DFT results

Task: estimate the PBEsol ΔSCF on r2SCAN+rVV10 geometries result for a surface Al atom (bonded to F and 2 N, and to F of the adsorbate; 1.8 Å below the adsorbate-free surface's top heavy atom) beside reacted CF2 (split into C (on Al and N) and 2 × F (on Al)) on AlN(0001), with three F for every four top Al atoms (coverage 1.00 per nm²) (remark: its lab check passed, but had no case like this; the slab has an unscreened polarization field; the slab's own field lowers the top's lines by roughly 0.55 eV against the substrate's; other products may be lower).
Answer: Al 2p3/2 core-level shift with respect to the substrate line 0.71 eV

Task: estimate the r2SCAN ΔSCF on r2SCAN+rVV10 geometries result for a surface Al atom (bonded to 4 O, and to Cl of the adsorbate; 1.0 Å below the adsorbate-free surface's top heavy atom) beside intact adsorbed TiCl4 on clean surface of Al$_{2}$O$_{3}$ in the amorphous phase (coverage 0.90 per nm²) (remark: its lab check passed, but had no case like this; one small patch, and a learned potential made the glass; at best metastable, as a reacted form is lower).
Answer: Al 2p3/2 core-level shift with respect to the substrate line 0.54 eV, Al 2p3/2 BE shift from the substrate line (initial-state part only) 0.65 eV and final-state contribution to the Al 2p3/2 core-level shift relative to the substrate peak -0.11 eV

Q: What does HSE06 ΔSCF on r2SCAN+rVV10 geometries give for an Al atom (in C2H6Al; bonded to 2 C, and to 2 O of the surface) of the adsorbed product of the step O-H* + AlMe3 → O-AlMe2* + CH4 on (0001) surface of α-quartz (SiO$_{2}$) with 9.7 geminal silanol groups per nm² (coverage 0.70 per nm²) (remark: not checked against measurements; the product may have lower forms)?
A: The Al 2p3/2 core-level shift vs. Al bonded to 3 C in gas-phase Al(CH3)3 is -0.62 eV.